First-principles data

Task: estimate the HSE06 result for titanium tungsten nitride (TiWN) [P4/nmm].
Answer: computed energy gap 0.00 eV

Task: estimate the HISS result for Ru4AuGa5 [P4/mmm].
Answer: computed energy gap 0.00 eV

Task: estimate the rVV10 result for BiSbTe3 [R3m] (remark: doubtful: the gap is so narrow that the bands may be crossed or inverted).
Answer: computed energy gap 0.10 eV

Task: estimate the vdW-DF-C09 result for La4Rh2Cu3Au intermetallic [Cm] ((001) plane strained biaxially by -1%).
Answer: computed energy gap 0.00 eV

Q: What does r2SCAN+D3(BJ) give for ZrSe2O6 [P-3m1]?
A: The computed energy gap is 4.41 eV.

Task: estimate the HSE06 result for Mo2WSi3C6 [P3m1].
Answer: computed energy gap 0.00 eV

Task: estimate the PBEsol result for TiWPt2Al4 intermetallic [Pmm2] ((001) plane strained biaxially by -2%).
Answer: computed energy gap 0.00 eV

Task: estimate the r2SCAN+rVV10 result for PtNi2Ga intermetallic [I-4m2].
Answer: computed energy gap 0.00 eV

Task: estimate the r²SCAN result for iron monoboride [Pnma] (ferromagnetic alignment).
Answer: computed energy gap 0.00 eV
When FeB (Pnma) is measured, the band gap is 0 eV (a metal, no gap).

Task: estimate the HSE06 result for calcium niobium nitride (Ca2NbN3) [C2/c].
Answer: computed energy gap 3.39 eV

Q: What does revTPSS give for BaCuTeO6 [P312]?
A: The computed energy gap is 0.00 eV.

Q: What does rev-vdW-DF2 give for lead(II) oxide [P63mc]?
A: The computed energy gap is 1.76 eV.
When PbO (α-PbO litharge, tetragonal, P4/nmm) is measured, the band gap is 1.92 eV.

Task: estimate the sX-LDA result for Zr4S2Se5Te [P3m1] ((0001) plane strained biaxially by +0.75%).
Answer: computed energy gap 0.00 eV

Q: What does HSEsol give for Li7Mg5Ni4Ag2 [Cm] (+0.5% biaxial strain in the (001) plane)?
A: The computed energy gap is 0.00 eV.

Q: What does HSE06 give for Y2Ag2In3 [C2/m]?
A: The computed energy gap is 0.00 eV.

Q: What does HSE06 give for bismuth niobate [Cmc21] ((001) plane strained biaxially by -0.75%)?
A: The computed energy gap is 3.78 eV.
In experiments on unstrained BiNbO4 (phase not stated), the band gap is 3.5 eV.

Task: estimate the RS-DDH result for cesium rubidium mercury antimonide (Cs2Rb2HgSb2) [R-3m] ((0001) plane strained biaxially by +2%).
Answer: computed energy gap 1.56 eV

Q: What does HSE06 give for SbAsTe3 [P1]?
A: The computed energy gap is 0.38 eV.

Q: What does GFN1-xTB (tight binding) give for ZrMo3S8 [Imm2] (+2% biaxial strain in the (010) plane, other dimensions held) (remark: doubtful: it relaxed to a cell whose proportions differ from the given one's by over 8%)?
A: The computed energy gap is 0.18 eV.

Task: estimate the DD-RSH-CAM result for rubidium gold fluoride (RbAuF6) [R-3] ((0001) plane strained biaxially by +1%, remaining dimensions unchanged).
Answer: computed energy gap 8.65 eV

Task: estimate the HSE06+D3(BJ) result for LiO2Br [Cmcm] (on the lattice of LiO2Cl).
Answer: computed energy gap 3.23 eV

Q: What does r²SCAN give for Pb5S2Te3 [R-3m]?
A: The computed energy gap is 0.89 eV.

Q: What does r²SCAN give for YCuSnS3 [P21/m]?
A: The computed energy gap is 1.52 eV.

Task: estimate the HISS result for C3H6N8 [P-1].
Answer: computed energy gap 5.85 eV